DFT results

Interstitial S (S(i)) in ruthenium [P63/mmc] was studied in PBEsol + defect scattering theory, where its isotropic average of the dilute-limit defect resistivity per at.% equals 7.87 μΩ cm per at.%.

Within r²SCAN, a Zn atom (bonded to 5 O at 1.95 to 2.12 Å) in InGaZnO4 in a low-density amorphous state at 5.24 g/cm³ (undefected host, quenched structure no. 7) (remark: such values missed their lab check; a learned potential made the glass) is found to have a ⁶⁷Zn quadrupole coupling constant (C_Q) of 9.4 MHz and an electric field gradient asymmetry parameter of 0.17.

a substrate-free Hf0.5Zr0.5O2 film 10 cation layers thick, cut parallel to the (112) plane of the tetragonal P42/nmc crystal (Miller indices referred to a 3.6 × 3.6 × 5.2 Å cell, alternating Hf and Zr planes, clean surface) was studied in r2SCAN+rVV10 (remark: not checked against measurements; it may have no barrier to the lower form; only metastable), where its mean surface M–(μ_2-O) bond distance equals 2.01 Å, its mean Bader charge of 2-coordinate oxygen at the surface equals -1.25 e, its mean surface M–(μ_3-O) bond distance equals 2.11 Å and its mean Bader charge of 3-coordinate oxygen at the surface equals -1.31 e.

The reaction O-H* + Hf(OtBu)4 → O-Hf(OtBu)3* + tBuOH (Hf(OtBu)4 = tetrakis(tert-butoxo)hafnium) at a full inhibitor layer of bis(dimethylamino)dimethylsilane (bound by SiMe2(NMe2)2 + H* → SiC4H12N* + C2H7N; 2.1 per nm²) on a-SiO2 (4.1 OH/nm²) (slab cell with a surface area of 1.45 nm²) was studied in optB88-vdW//r2SCAN+rVV10 (remark: not checked against measurements; crowded by its periodic images; one patch of a glass that a learned potential made; the slab has a lower form), where its activation barrier relative to the adsorbed state equals 1.60 eV.

Pca2_1 ZrO2:Si with 6.25% Si on the cation sublattice and 1.56% uncompensated O vacancies on the O sublattice (zero stress, single Zr30Si2O63 SQS, lowest-energy unconstrained switching path found, 32 f.u. reversed) was studied in r2SCAN+rVV10 (remark: the saddle is unconfirmed), where its volume per cation site (TS) equals 34.30 Å³ and its computed band gap (at the transition state) equals 1.4 eV.

Ag dopant at the fcc-Cu Σ27[1-10](115) STGB (Γ = 1/1.00 atoms/nm²) was studied in r²SCAN (remark: this method missed its lab check), where its solute segregation energy to the lowest-energy site from a substitutional site in bulk Cu (negative if bound) equals -0.49 eV.

Ta–ligand bond scission (Ta((CH3)3CNH)(NH3)* → Ta(NH3)* + (CH3)3CNH*) on the N termination of ε-TaN(10-11) was studied in harmonic transition-state theory on optB88-vdW//rev-vdW-DF2 (remark: the same calculation in rev-vdW-DF2 missed its lab check on barriers), where its log10 of the forward rate coefficient in s⁻¹ at 200 °C equals 3.7, its log10 of the forward rate coefficient in s⁻¹ at 300 °C equals 5.4, its log10 of the forward rate coefficient in s⁻¹ at 400 °C equals 6.6 and its base-10 logarithm of the per-site reverse rate constant in s⁻¹ at 300 °C and unit coverages equals 5.0.

an isolated Cu adatom on strained Ta(110) (in-plane εxx = εyy = −3%) was studied in GGA-PBEsol (remark: not checked against measurements), where its lowest-barrier direction's hop activation energy equals 0.314 eV.

Within rev-vdW-DF2, atomic zinc adsorbed on iridium (111) (remark: this method missed its lab check on binding energies) is found to have a harmonic ΔG_ads at 200 °C, 10 Pa of -0.76 eV, a harmonic ΔG_ads at 300 °C, 10 Pa of -0.56 eV and a harmonic ΔG_ads at 400 °C, 10 Pa of -0.36 eV.

gaseous AlH3(PH3) (name: trihydrido(phosphine)aluminium) was studied in binary-encounter-Bethe (BEB) theory on Hartree-Fock orbitals with an ωB97M-V threshold (remark: not checked against measurements), where its electron-impact ionization rate constant (Maxwellian EEDF, Te = 2 eV) equals 3.5e-16 m³/s, its electron-impact ionization rate constant (Maxwellian EEDF, Te = 3 eV) equals 2.8e-15 m³/s, its electron-impact ionization rate constant (Maxwellian EEDF, Te = 5 eV) equals 1.7e-14 m³/s and its electron-impact ionization rate constant (Maxwellian EEDF, Te = 10 eV) equals 7.9e-14 m³/s.

An N atom (bonded to 2 H and N, and to Si of the surface) of intact adsorbed N2H4 on p(2×2) asymmetric-dimer reconstruction of clean Si(100) (surface coverage 0.85 nm⁻²) was studied in r2SCAN ΔSCF on r2SCAN+rVV10 geometries (remark: not checked against measurements; at best metastable, as a reacted form is lower), where its N 1s binding energy shift relative to N bonded to 2 H and N in gas-phase N2H4 equals 1.16 eV, its initial-state N 1s CLS vs. N with 2 H and one N as nearest neighbors in N2H4 vapor equals 4.05 eV and its N 1s final-state shift vs. N with 2 H and one N as nearest neighbors in N2H4 vapor equals -2.89 eV.

The reaction O-H* + MoF6 → O-MoF5* + HF (first ligand exchange) on hydroxylated (0001) surface of α-Al2O3 with a bridging OH density of 15.3 nm⁻² (lateral cell area of 1.37 nm²) was studied in transition-state theory on RPBE//r2SCAN+rVV10 (remark: r2SCAN+rVV10 missed its lab check on barriers), where its log rate (base 10, s⁻¹ per free site) with the gas at 1 Torr as the initial state, at 400 °C equals -5.5.

Within r²SCAN, N at the Cu(111)/N-terminated TiN(111) coincidence interface (1 solute per 0.66 nm², 4:3 surface unit cell match, twist angle 30°, TiN strain -2.4% and -2.4%) (remark: not checked against measurements; an idealized interface, with no sites tried inside the TiN) is found to have an E_seg,FS (interstitial site in bulk Cu, solute on the TiN fracture surface, negative if favourable) of -1.42 eV.

An O atom (of a hydroxyl; neighbours Zn at 2.06 Å (which has 4 O), In at 2.28 Å (6 O), In at 2.29 Å (6 O); H at 0.972 Å; 0.97 Å from the defect) at interstitial H (charge +1; as a hydroxyl; nearest metals Zn at 2.5 Å, In at 2.6 Å, In at 2.6 Å, Zn at 2.6 Å and Zn at 2.9 Å) in indium zinc oxide (amorphous, 1 In per 1 Zn) was studied in LAK with a full core hole on r2SCAN geometries (remark: such values missed their lab check; a learned potential made the glass; includes a lasting rearrangement of the glass), where its O K-edge onset energy relative to that of the same atom in the defect-free cell equals 1.96 eV and its E_centroid(with defect) − E_centroid(without defect) for the same atom's O K-edge absorption equals 0.74 eV.

Within r2SCAN-D4//ωB97X-D3(BJ), the gas-phase dissociative electron attachment e⁻ + SiH2(OMe) → SiH(OMe) + H⁻ (remark: not checked against measurements) is found to have an Eth (thermochemical, 0 K) of 1.87 eV.

A C atom (in C6H15HfN2; bonded to H, N, C and Hf) of the adsorbed product of the step O-Hf(NEtMe)3* → O-Hf(NEtMe)(NMeCHMe)* + HNEtMe (earlier: Hf(NEtMe)4 binds at O-H and loses NEtMe as HNEtMe) on HfO2(-111) (monoclinic, hydroxylated, 2.3 terminal OH nm⁻² + 2.3 bridging OH nm⁻²) (surface coverage 0.76 nm⁻²) was studied in r2SCAN+rVV10 (remark: the product may have lower forms), where its bonded C–H distance equals 1.10 Å, its bonded C–N distance equals 1.49 Å, its length of the C–C bond equals 1.51 Å, its bonded C–Hf distance equals 2.22 Å and its height along the surface normal, measured from the adsorbate-free slab's topmost heavy atom equals 1.6 Å.